missing oxygen atom with 2 added hydrogen atoms near the GaN(0001)/Al₂O₃ interface, 4.8 Å into the amorphous Al2O3 from interface 1, the Ga face, (0001), of GaN against Al2O3 / HSE06 (remark: one site in one model; a lower state of another sort isn't counted; a lower structure may be missing; the passivant doesn't stay bonded at the defect; a nearby site is lower; includes a wider rearrangement of the stack; not checked against measurements) / binding energy (positive if bound) relative to 2 separate atoms of interstitial H 5.1 Å into the amorphous Al2O3 (Fermi level at the VBM of GaN): -2.68 eV